crystal; symmetry; functional; remark; ρλ along the a axis at constant λ [×10⁻¹⁶ Ω m²]; ρ₀λ product along c (constant mean free path approximation) [×10⁻¹⁶ Ω m²]; direction-averaged ρ₀λ product (constant mean free path approximation) [×10⁻¹⁶ Ω m²]
Zr2Ni2Sn; P4/mbm, no. 127; r2SCAN; "not checked against measurements; the phonons aren't converged; the lattice has imaginary phonons at 295 K in one or more functionals"; 36.0; 8.04; 16.7